First-principles data

PBE+U predicts that Eu6Ag23P [No. 225] has a largest on-site spin moment of 6.740 μ_B.
DFT (PBE) predicts that MnFe2Al [No. 139] (+1.5% biaxial strain in the (100) plane, other dimensions held) has a largest on-site spin moment of 2.168 μ_B.